Calculated properties

With r2SCAN+rVV10, we obtain for the reaction Si-CH3 + CH3OH → Si-OCH3 + CH4 of one molecule with one Si-CH3 bond in non-crystalline SiC hydrogenated to 42 at.% H (cell formula Si40C44H60) (silicon–carbon bond of 1.88 Å taken as representative, attacked silicon with 4 C neighbours, leaving carbon bonded to 3 H and 1 Si at 106°, 108° and 120° to the bond, in the product) (remark: the glass is a bond-switching model) a distance from the attacked Si to the molecule's O of 1.66 Å.